{"formula": "Ta4NiBeH", "sg": "I222", "xc": "r2SCAN", "net magnetic moment μ [μB per atom]": 0.0}